Simulation summary

[PBEsol on HSE06 geometries] diamond cubic silicon, Pt–Sn defect pair (PtSi–SnSi), charge +1, spin 1/2, about Cs symmetry, nucleus: Pt with 3 Si at 2.34 to 2.35 Å and 1 Sn at 2.59 Å, part of the defect, 2.35 Å from the atom with the most spin (remark: transition-metal guests' couplings missed their lab check; much of the isotropic part may be the PAW potential's error; the orbital term is left out, and may be large): isotropic ¹⁹⁵Pt hyperfine coupling constant A_iso = -44.5 MHz